Calculated properties

Compound & Space group & Case & Theory & Remark & Result \\
\hline
InAl$_3$As$_4$ & P$\bar{4}$3m & Ru incorporated on the In sublattice (Ru$_\text{In}$), ordered alloy & DD-RSH-CAM & - & PL band width W(300 K) for hole capture by the -1 state 0.27 eV \\
monoclinic hafnium(IV) oxide & - & Be incorporated on the Hf sublattice (Be$_\text{Hf}$), charge -1, spin 1/2, about C1 symmetry, nucleus: O with 3 Hf at 2.09 to 2.18 Å and 1 O at 2.19 Å, 2.19 Å from the atom with the most spin & r2SCAN on HSE06 geometries & this charge is never the stable one; in a test radical the isotropic part was over 25% off the all-electron value & isotropic ¹⁷O hyperfine constant A$_{iso}$ -67.3 MHz; anisotropic ¹⁷O hyperfine coupling constant b (A∥ = a + 2b) -49.9 MHz \\
hydroxylated α-Al2O3(0001), with 15.3 bridging OH per nm² & - & surface O atom (bonded to 2 Al, and to Si of the adsorbate; 0.1 Å above the adsorbate-free surface's top heavy atom; one of 2 alike) beside the adsorbed product of the step O-H* + O-Si(SiCl3)Cl2* → (O)2Si(SiCl3)Cl* + HCl (earlier: Si2Cl6 binds at O-H and loses Cl as HCl; SiCl3 = trichlorosilyl), coverage 0.73 per nm² & PBEsol ΔSCF on r2SCAN+rVV10 geometries & its lab check passed, but had no case like this; the product may have lower forms & O 1s core-level binding energy (CLBE, from the surface's pre-adsorption vacuum level, aligned to one measured peak) 535.12 eV; XPS chemical shift of O 1s from the substrate component 0.78 eV \\
MoPt2-type WPt$_2$ & - & single-crystalline, (010) top surface, in-plane current with I ⟂ [100], specularity parameter p = 0 at all surfaces & r2SCAN + a Boltzmann size-effect model & not checked against measurements; its bulk resistivity comes from a calculation that missed its lab check & ρ$_{film}$ (5 nm, 295 K) 62.9 μΩ-cm; ρ$_{film}$ (10 nm, 295 K) 50.2 μΩ-cm; ρ$_{film}$ (20 nm, 295 K) 43.7 μΩ-cm \\
F adatom on Ir(111) precovered with 23.3 B atoms per nm² & - & supercell area of 1.03 nm² & rev-vdW-DF2 & the search may have missed a lower arrangement of the layer & net Bader charge of the adsorbate -0.84 e; adsorption-induced work function change 0.23 eV; harmonic ν$_{max}$ of the adsorbate 719 cm-1 \\
hydrogen-passivated Si(100)-2×1 surface with one hydrogen atom on each dimer atom & - & etch step (*Si)2(*SiH)SiBr + Br2(g) → (*Si)2SiBr2 + *SiHBr (Br2 breaking the Si-Si dimer bond), cell area 1.18 nm² & HSE06-D3(BJ)//r2SCAN+rVV10 & r2SCAN+rVV10 missed its lab check on barriers; a lower path may exist; for an etchant aimed at that atom, though a free one may go elsewhere; the molecule's second half may instead land elsewhere or escape & reverse barrier height 2.68 eV \\
sinoite (disilicon dinitride oxide) & - & C–N complex (C$_\text{N}$–N$_\text{O}$), lowest-energy structure taken separately for each charge & DFT-HSE06 & not checked against measurements & donor level (+1/0) above E$_v$ 0.83 eV; rate of change with pressure of E$_T$ − E$_V$ for the (+1/0) level 18 meV/GPa; ∂(E$_{CBM}$ − ε(+1/0))/∂P 40 meV/GPa \\
reaction Mo(N(CH3)2)3(NH3)* → Mo(HN(CH3)2)(N(CH3)2)2(NH2)* on Mo/N-terminated β-Mo2N(001) & - & - & optB88-vdW//rev-vdW-DF2 & the same calculation in rev-vdW-DF2 missed its lab check; only an estimate, as no saddle converged; further bonds break past the saddle & forward activation barrier from the adsorbed reactant 1.14 eV \\
bare (110)-oriented tungsten surface & - & N atom (in C6H14N; bonded to 2 C, and to 2 W of the surface) of the adsorbed product of the step SiH3(NiPr2) → SiH3* + NiPr2*, coverage 0.88 × 10¹⁴ cm⁻² & r2SCAN ΔSCF on r2SCAN+rVV10 geometries & not checked against measurements; the product may have lower forms & vacuum-referenced N 1s BE shift (adsorbate-free substrate's work function added) from the gas-phase SiH$_3$(NiPr$_2$) value for N with bonds to 2 C and Si -0.40 eV; initial-state part of the N 1s shift (relative to N bonded to 2 C and Si in gaseous SiH3(NiPr2), after adding the adsorbate-free surface's work function) 2.41 eV; final-state (screening) part of the N 1s shift (relative to N bonded to 2 C and Si in gaseous SiH3(NiPr2), after adding the adsorbate-free surface's work function) -2.81 eV \\
amorphous In-Ga-Zn oxide (In:Ga:Zn = 1:1:4) & - & O atom (bonded to 1 In and 3 Zn; 3.74 Å from the defect) at interstitial H (charge -1; as a hydroxyl; nearest metals Zn at 2.3 Å, Zn at 2.5 Å, Zn at 2.5 Å, Zn at 2.6 Å and Zn at 2.9 Å) & DFT-r2SCAN & such values missed their lab check; a learned potential made the glass; metals trap two of the electrons, and in HSE06 such forms are almost never as stable as charge +1; includes a lasting rearrangement of the glass & oxygen-17 quadrupolar coupling C_Q -1.90 MHz; EFG tensor asymmetry 0.52 \\
Ga-Zn-O in the amorphous phase (Ga:Zn at. ratio 5:1) & - & O atom (bonded to 2 Ga and 1 Zn; 3.45 Å from the defect) at an O vacancy holding one H (charge +1; as H on metal; the missing O was bonded to 2 Ga and 1 Zn; nearest metals Ga at 1.8 Å, Ga at 2.2 Å, Zn at 2.4 Å, Ga at 2.9 Å and Ga at 3.1 Å) & LAK on r2SCAN geometries & such values missed their lab check; a learned potential made the glass & oxygen-17 quadrupolar coupling C_Q -5.10 MHz \\
Si diffusion along the Σ5 (001) twist grain boundary in bcc Mo & - & - & DFT-r2SCAN & this method missed its lab check & [310] diffusion activation energy, migration plus any defect formation 2.65 eV; [$\bar{1}$30] diffusion activation energy, migration plus any defect formation 2.65 eV; activation energy in the easiest direction minus the bulk value -1.58 eV; Q$_{gb}$,min − Q$_{bulk}$ + E$_{seg}$ -2.55 eV \\
amorphous In-Ga-Zn oxide (In:Ga:Zn = 5:1:6) & - & In atom (with a share of the trapped electrons; neighbours O at 2.07, 2.12, 2.14 and 2.16 Å; nearest metal In at 3.02 Å; 1.91 Å from the defect) at an O vacancy (charge 0; the missing O was bonded to 2 In and 2 Zn; nearest metals In at 1.8 Å, In at 1.9 Å, Zn at 2.0 Å, Zn at 2.6 Å and Ga at 3.7 Å) & DFT-r2SCAN & not checked against measurements; a learned potential made the glass; with the core hole its sign may differ & In 1s binding energy shift without final-state effects, relative to the In average in the defect-free film 0.55 eV; In 1s binding energy shift without final-state effects, relative to the same atom in the absence of the defect 0.35 eV \\
the reaction C2H2* → CHC* + H* on Al/Ir-terminated IrAl(110) precovered with 15.6 Al per nm² & - & 1.02 nm² cell & rev-vdW-DF2 & not checked against measurements & energy change of the surface reaction, each species adsorbed on its own 0.88 eV \\
monoclinic gallium sesquioxide & - & Li–Sn complex (Li$_\text{Ga}$–Sn$_\text{Ga}$), charge 0, spin 1/2, on the Ga site with 6 O at a mean 2.00 Å and the Ga site with 6 O at a mean 2.00 Å, about C1 symmetry, nucleus: Ga with 6 O at 1.93 to 2.05 Å, 2.05 Å from the atom with the most spin & DD-PBE0 on HSE06 geometries & - & ⁶⁹Ga quadrupole coupling constant 20.0 MHz; spin-up minus spin-down electron count in the atom's Voronoi cell -0.006 electrons \\
adsorbed Mg monomer on ML 1T-ZrS$_2$ & - & - & transition-state theory on r2SCAN+rVV10 & this method missed its lab check on barriers; may depend on the cell and k-mesh & per-path rate constant for hopping in the lowest-barrier direction at 25 °C 6.2 s⁻¹; per-path rate constant for hopping in the lowest-barrier direction at 100 °C 1600 s⁻¹; per-path rate constant for hopping in the lowest-barrier direction at 250 °C 900000 s⁻¹; per-path rate constant for hopping in the lowest-barrier direction at 400 °C 3e+07 s⁻¹ \\
distorted form of the adsorbate-free c-TaN(100) surface & - & C atom (bonded to 2 H and 2 C; 2.9 Å above the adsorbate-free surface's top heavy atom) of intact adsorbed Ru(EtCp)2, coverage 0.65 × 10¹⁴ cm⁻² & r2SCAN+rVV10 & the thin slab distorts; the surface is metastable, as it has a lower form; a lower magnetic state wasn't used; partly dissociated, with a bond stretched by over 18%; a bond of the surface opens & C-H bond distance 1.10 angstrom; lower end of the C–C bond-length range 1.49 angstrom; longest C–C bond length 1.53 angstrom \\
the reaction HCOOH* → CHOH* + O* on Rh(211) precovered with 2.8 CH2CHCH2 per nm² & - & 1.07 nm² cell & optB88-vdW//rev-vdW-DF2 & not checked against measurements; the layer rearranges into a higher form than its reference, and a lower one may exist & energy change of the surface reaction, each species adsorbed on its own 0.23 eV \\
ferroelectric lithium metatantalate & - & Au incorporated on the Ta sublattice (Au$_\text{Ta}$) & DFT-HSE06 & a charge may not be stable & full width at half maximum of the emission band at 300 K for electron capture at charge -1 0.77 eV \\
hydroxylated hexagonal La$_2$O$_3$(0001) with a surface OH concentration of 10.0 × 10¹⁴ cm⁻² & - & Cl atom (bonded to Hf, and to La of the surface) of intact adsorbed HfCl4, coverage 0.83 × 10¹⁴ cm⁻² & r2SCAN on r2SCAN+rVV10 geometries & one of several forms of this termination; the surface is metastable, as it has a lower form; a bond of the surface opens; a little less sure, as it converged slowly & Bader charge on core-ionised Cl, counting the hole's positive charge 0.03 e; change in adsorbate Bader electron population from the ground state to the core-hole state (overestimates electron transfer) 0.16 \\
CNH$_2$* dissociation into NH$_2$* and C* on the Al-terminated NiAl(100) surface & - & - & harmonic transition-state theory on rev-vdW-DF2 & this method missed its lab check on barriers & log10 of the forward rate constant in s⁻¹ at 200 °C 8.9; log10 of the forward rate constant in s⁻¹ at 300 °C 9.7; log10 of the forward rate constant in s⁻¹ at 400 °C 10.3; log10(k$_{rev}$/s⁻¹) at 300 °C, per site at unit coverages -8.8 \\
C_3≡C• centre near the SiO$_2$/diamond(111) interface & - & 0.7 Å into the diamond from interface 2, total charge 0, reaction: C• + H2 → C-H + H & DFT-r2SCAN & one path at one site in one model; not checked against measurements & initial-state energy on the reaction path, measured from the bare neutral dangling bond and isolated H$_2$ 0.11 eV; TS energy referenced to the separated reactants, neutral dangling bond and gas-phase H$_2$ 0.56 eV; final-state energy, E$_{FS}$, with the bare neutral dangling bond and H$_2$ in the gas phase as the energy zero 0.14 eV; reaction energy from isolated reactants to isolated products 0.20 eV \\
RuTi & Pm$\bar{3}$m & Ir incorporated on the Ru sublattice (Ir$_\text{Ru}$), element-rich limits at μ$_i$ = μ$_i$(pure element) or where a vacancy formation energy reaches zero, other compounds neglected & PBEsol on r2SCAN geometries & not checked against measurements & solution energy of Ir under Ru-rich conditions, relative to bulk Ir -0.41 eV; solution energy of Ir under Ti-rich conditions, relative to bulk Ir -1.92 eV \\
α-cristobalite SiO$_2$(101) surface with 4.9 single silanol groups per nm² & - & gain peak (mostly the O-H stretch of OH bonded to Hf) in the infrared difference spectrum (after less before, reacting groups only, field normal to the surface, 20 cm-1 line width) of the step O-HfI3* + H2O → O-HfI2(OH)* + HI (earlier: HfI4 binds at O-H and loses I as HI), 1.6 nm² surface cell & r2SCAN+rVV10 & such values missed their lab check in r2SCAN+rVV10; the product may have lower forms & ω$_{harm}$ 3807 cm-1 \\